First-principles data

| Compound | System | Theory | Remark | ¹¹B isotropic HFCC [MHz] | b(¹¹B) (A∥ = a + 2b) [MHz] | Nuclear quadrupole coupling constant of ¹¹B [MHz] | Voronoi spin population of the atom [electrons] |
|---|---|---|---|---|---|---|---|
| c-BN | B on the N site (B$_{N}$), charge 0, spin 1, about Cs symmetry, nucleus: B with 3 N at 1.53 to 1.57 Å and 1 B at 1.66 Å, 1.66 Å from the atom with the most spin | DD-PBE0 on HSE06 geometries | the ground state is unsure | 28.3 | 8.47 | -0.94 | 0.145 |